interstitial O in the stack W(110)/amorphous Al2O3/W(110), with 6.2 additional O/nm², d = 1.4 Å from the electrode's outermost plane, interface 1, 8.8×10¹³ cm^-2 / GGA-PBEsol (remark: one site in one model; only its sign was checked against measurements) / shift of the metal/oxide barrier for electrons (positive toward higher effective work function): 0.17 eV
hydrogenated amorphous SiCN with 39 atomic percent hydrogen (simulated as Si36N22C28H54), reaction Si-H + NH3 → Si-NH2 + H2 of one molecule with one Si-H bond, for one typical Si–H bond of length 1.47 Å, with Si bound to 1 H and 3 N and the departing H bound to 1 Si / r²SCAN+rVV10 (remark: not checked against measurements; the glass is a bond-switching model) / pre-reactive complex energy relative to the separated reactants (free molecule and empty glass): -0.45 eV
monoanion [MoOF4(OH)]⁻ in water solution, octahedral, S = 0 / B3LYP-D4/C-PCM with no outer waters / minimum molybdenum-to-fluorine bond distance: 1.907 Å / longest Mo–F bond distance: 2.019 Å / length of the terminal Mo–oxo bond: 1.685 Å / Mo–OH distance: 1.879 Å
gas-phase reaction Al(CH2CHCH2)(CH3)2 → Al(CH2CHCH2)(CH3) + CH3 / a collision-limit estimate on ωB97M(2)//PBE0-D3(BJ) with Lindemann falloff (remark: not checked against measurements) / log10 of the upper limit to the rate constant in s⁻¹ at 300 °C in 100 Pa of N2: -13.2
hexagonal BN in P63mc, (0001) I3 (T2) stacking fault / PBEsol on r²SCAN geometries (remark: not checked against measurements) / planar fault energy: -231 mJ/m²
amorphous Al2O3 with 7.2 OH/nm², reaction O-H* + Mo(cht)(CO)3 → O-Mo(CO)3(cht·H)* (Mo(cht)(CO)3 = tricarbonyl(cycloheptatriene)molybdenum), simulation cell cross-section 1.11 nm² / HSE06-D3(BJ)//r²SCAN+rVV10 (remark: not checked against measurements; includes a surface proton's move; one patch of a glass that a learned potential made; the slab has a lower form) / ΔE, separated reactants → adsorbed products, annealed surface: -0.44 eV
N-adsorbed Ni(100) (θ = 16.7 N/nm², initially adsorbate-free surface), removal of one surface atom as Ni(g), 0.96 nm^2 surface supercell / rev-vdW-DF2//r²SCAN+rVV10 (remark: not checked against measurements; a rebuilt layer, which a real surface needn't reach; an upper bound; its electronic state is in doubt) / E_removal (easiest site found, any ligands from the surface): 6.30 eV
electron-induced heterolytic dissociation MnI(CO)2 → MnI(CO)⁻ + CO⁺ in the gas phase / PBE0-D3(BJ)//ωB97X-D3(BJ) (remark: not checked against measurements) / thermodynamic threshold energy at 0 K: 13.38 eV
reaction MoH2(Cp)* → MoH(Cp)* + H* on Mo(110) / harmonic transition-state theory on RPBE//rev-vdW-DF2 / log10(k_1/s⁻¹), forward step, T = 200 °C: 8.8 / log10(k_1/s⁻¹), forward step, T = 300 °C: 9.5 / log10(k_1/s⁻¹), forward step, T = 400 °C: 10.0 / log10 of the backward rate constant in site⁻¹ s⁻¹ at 300 °C and unit coverages: 13.1
one Zn atom on free-standing monolayer 1H-WS2 with a vacancy of one W and all its six S neighbours, where it lands, in a periodic sheet of 74 atoms / r²SCAN+rVV10 / energy of the highest occupied state referenced to the atom-side vacuum level: -5.73 eV / LUMO energy referenced to vacuum at the atom-bearing face: -5.58 eV
titanium vacancy at the silicon-terminated (111) face of TiSi2 in the C54 structure, ideal cut, with a the shortest axis and c the longest / GGA-PBEsol (remark: the same calculation in r2SCAN missed its lab check on pure metals' adatoms; a lower path may exist; another, rearranged cut of this plane is lower) / migration energy barrier in the [-110] direction: 2.84 eV / total activation energy of diffusion (E_form + E_mig) in the [-110] direction, stoichiometric crystal at 300 °C: 3.91 eV / barrier height for migration crosswise to [-110]: 2.99 eV / E_a of diffusion ⊥ [-110], formation energy included, stoichiometric crystal at 300 °C: 4.06 eV
aqueous conversion of [Ag(C3H2O4)(H2O)2]⁻ (roughly seesaw, singlet, ligand bound by 2 carboxyl O) to [Ag(C3H2O4)(H2O)2]⁻ (T-shaped, singlet, ligand bound by 1 carboxyl O), ligand, in any protonation state: malonate / ωB97M-V/SMD//B3LYP-D4 with no outer waters (remark: not checked against measurements) / ΔG°(25 °C): 1.5 kJ mol⁻¹
reaction Ni(tmeda)Cl2* + SiH3* → Ni(tmeda)Cl* + SiH3Cl* on Si-terminated NiSi2(111), tmeda: tetramethylethylenediamine / harmonic transition-state theory on RPBE//rev-vdW-DF2 (remark: the path may rise further; only an estimate, as no saddle converged; further bonds break past the saddle) / log10 of the forward rate constant in site⁻¹ s⁻¹ at 200 °C and unit coverages: 2.4 / log10 of the forward rate constant in site⁻¹ s⁻¹ at 300 °C and unit coverages: 4.0 / log10 of the forward rate constant in site⁻¹ s⁻¹ at 400 °C and unit coverages: 5.1 / log10 of the backward rate constant in site⁻¹ s⁻¹ at 300 °C and unit coverages: -1.7
coincidence interface of Rh(111) with two sheets of graphene, cell matching 13:16, misorientation 13.9°, strain on graphene -1.6%/-1.6% / rev-vdW-DF2 (remark: the same calculation in r2SCAN missed its lab check; an idealized interface) / adhesion energy: 0.44 J m⁻²
Xe + Ba system (two neutral atoms in free space), state: lowest found, energy reference: free atoms / scalar-relativistic Hartree-Fock (remark: not checked against measurements) / interaction potential at an internuclear distance of 1.4 Å: 101.0 eV / interaction potential at an internuclear distance of 1.5 Å: 75.16 eV / interaction potential at an internuclear distance of 1.6 Å: 56.44 eV / interaction potential at an internuclear distance of 1.8 Å: 31.67 eV / interaction potential at an internuclear distance of 2 Å: 17.70 eV / interaction potential at an internuclear distance of 2.2 Å: 10.02 eV
silicon (100) surface, 2×1 dimer reconstruction, with one hydrogen atom on each dimer atom, reaction Si-H* + butanal → Si-(butanal·H)*, simulation cell cross-section 1.18 nm² / rev-vdW-DF2//r²SCAN+rVV10 (remark: r2SCAN+rVV10 missed its lab check on barriers) / energy barrier with respect to the adsorbed state: 1.07 eV / apparent activation energy relative to the separated reactants: 0.73 eV
the aqueous equilibrium [TiO(OH)4]²⁻ + C4H6O6 ⇌ [Ti(C4H3O6)(OH)3(H2O)]²⁻ + H2O, ligand, in any protonation state: L-tartrate / PBE0-D3(BJ)/SMD//B3LYP-D4 with 12 explicit outer waters (remark: not checked against measurements, and ωB97M-V/SMD's mean absolute error on binding constants is 1.8 log units) / base-10 logarithm of the equilibrium constant at 25 °C: 18.6
amorphous 1:3:2 indium-gallium-zinc oxide, O atom (bonded to 2 Ga and 1 Zn; 2.69 Å from the defect) at an O vacancy holding one H (charge -1; as H on metal; the missing O was bonded to 1 In and 3 Ga; nearest metals Ga at 1.8 Å, Ga at 2.2 Å, In at 2.2 Å, Ga at 2.4 Å and Ga at 3.0 Å) / LAK on r²SCAN geometries (remark: such values missed their lab check; a learned potential made the glass; metals trap two of the electrons, and in HSE06 such forms are almost never as stable as charge +1; includes a lasting rearrangement of the glass) / NQCC C_Q for ¹⁷O: 4.27 MHz
porous carbon-doped oxide (SiCOH) with a methyl-to-silicon ratio of 2:3 (Si27C18O45H54 supercell), one triplet O2 molecule, static structure, most stable location in one simulation box, center-to-nearest-atom distance in undisturbed glass: 2.9 Å, shortest contact: O···H 2.65 Å / r²SCAN+rVV10 (remark: the glass is a bond-switching model; the search can miss sites where the gas takes an electron or reacts) / highest harmonic vibrational wavenumber of the guest in the rigid glass: 1640 cm⁻¹ / 2nd highest guest harmonic frequency in the frozen-host approximation: 70 cm⁻¹ / 3rd highest harmonic frequency of the guest (host atoms fixed): 50 cm⁻¹ / 4th highest guest harmonic frequency in the frozen-host approximation: 40 cm⁻¹ / 5th highest guest harmonic frequency in the frozen-host approximation: 30 cm⁻¹
trisilylamine adsorbed on amorphous SiO2 with 4.1 OH per nm², intact molecule, surface coverage 0.69 nm^-2 / r²SCAN+rVV10 (remark: one small patch, and a learned potential made the glass; the surface is metastable, as it has a lower form) / net atoms-in-molecules (Bader) charge on the adsorbate: 0.06 e / ΔE_vac on adsorption: 0.04 eV
titanium impurity at the CSL Σ5 (310)[001] symmetric tilt boundary in fcc iridium, one segregated atom for every 0.94 nm² of boundary / GGA-PBEsol (remark: only its sign in r2SCAN was checked against measurements) / Rice-Wang ΔW_sep per solute, most favorable free-surface site on either side of the fracture (< 0 embrittling): -0.06 eV
non-crystalline Ga2O3, Ga atom (bonded to 5 O at 1.83 to 2.05 Å), pristine, quenched model 4 / r²SCAN with semicore states (remark: such values missed their lab check; a learned potential made the glass) / ⁷¹Ga quadrupolar coupling constant C_Q: 10.8 MHz
Zr-on-Cl defect in suspended monolayer β-ZrNCl / rev-vdW-DF2 (remark: a shallow level, mostly set by the cell's size; depends on the cell's size; such values missed their lab check) / (0/+1) level relative to the valence band maximum: 1.49 eV / (0/+1) level's depth below the conduction band minimum: 0.42 eV / ε(+1/0) vs. vacuum: -5.39 eV
polar orthorhombic (Pca21) ZrO2 with S on 6.25% of the anion sites, variable-cell relaxation to zero stress, Zr32O60S4 supercell / r²SCAN+rVV10 / mean static relative permittivity at constant strain: 28.6 / static dielectric tensor component ε_11 at fixed strain, with 1 along the long axis a: 23.8 / static dielectric constant along b at fixed strain: 28.1 / static dielectric tensor component ε_33 at fixed strain, with 3 along the polar axis c: 33.8
monoclinic HfO2, (Y_Hf–H_i) defect complex, C1 geometry, q = 0 / HSE06 at r²SCAN's lattice / H–O bond length at the defect: 0.973 Å / H···O distance from the defect H atom to the nearest acceptor it points toward: 1.891 Å
orthorhombic NiSi in Pnma, Al_Si center / RPBE (remark: not checked against measurements) / E_f − E_f,min for Al sites, Ni-rich limit bounded by zero native defect formation energy: 0.00 eV / E_f − E_f,min for Al sites, Si-rich limit bounded by zero native defect formation energy: 0.43 eV / formation energy above that of the most favorable Al site, for chemical potentials at the middle of their allowed range: 0.00 eV
the reaction Ti(Cp)* → Ti* + (Cp)* on Al-terminated Al3Ti(110) / r²SCAN+rVV10//rev-vdW-DF2 (remark: this method puts whole depositions too far uphill) / ΔE of reaction with adsorbates at infinite separation: 2.22 eV
*CCHCH2CC → *CCHCHCC + *H over Ru(0001) / harmonic transition-state theory on rev-vdW-DF2 (remark: this method missed its lab check on barriers) / log10(k_1/s⁻¹), forward step, T = 200 °C: 5.8 / log10(k_1/s⁻¹), forward step, T = 300 °C: 7.1 / log10(k_1/s⁻¹), forward step, T = 400 °C: 8.0 / log10 of the backward rate constant in site⁻¹ s⁻¹ at 300 °C and unit coverages: 4.5
hexagonal SiC in P63mc, 4H phase, isotropic in-plane tensile strain in (10-10), relaxed along the plane normal / r²SCAN (remark: past the first instability in r2SCAN) / interatomic distance of the most elongated Si-C neighbor pair at 16% applied biaxial strain: 2.250 Å / interatomic distance of the most elongated Si-C neighbor pair at 18% applied biaxial strain: 2.329 Å / interatomic distance of the most elongated Si-C neighbor pair at 20% applied biaxial strain: 2.397 Å / interatomic distance of the most elongated Si-C neighbor pair at 22% applied biaxial strain: 2.487 Å / interatomic distance of the most elongated Si-C neighbor pair at 24% applied biaxial strain: 2.606 Å
the gas-phase reaction Ta(NtBu)(NEtMe)3 → Ta(NtBu)(NEtMe)2 + NEtMe / r²SCAN-D4//PBE0-D3(BJ) (remark: not checked against measurements) / bond dissociation enthalpy at 298 K: 354.7 kJ mol⁻¹
a-InGaZnO4 at a low density of 4.75 g/cm³, O atom (bonded to 2 In and 1 Zn; 3.28 Å from the defect) at an O vacancy (charge +2; the missing O was bonded to 2 In and 1 Ga; nearest metals In at 2.1 Å, In at 2.3 Å, Ga at 2.7 Å, Ga at 3.3 Å and Ga at 3.9 Å) / HSE06 on r²SCAN geometries (remark: such values missed their lab check; a learned potential made the glass) / NQCC C_Q for ¹⁷O: 5.25 MHz
reaction Rh(acac)3* → Rh(CH3C(O)CHC(CH2)O)(acac)2* + H* on Rh(111) precovered with 23.5 B per nm², 1.57 nm² cell, acac: acetylacetonate / harmonic transition-state theory on r²SCAN+rVV10//rev-vdW-DF2 (remark: the same calculation in rev-vdW-DF2 missed its lab check on clean surfaces' barriers; the layer has a lower arrangement that the search missed; the surface itself rearranges; the search may have missed a lower arrangement of the layer; the slab's lower magnetic state isn't used) / reactive sticking coefficient at 300 °C (log10): -0.9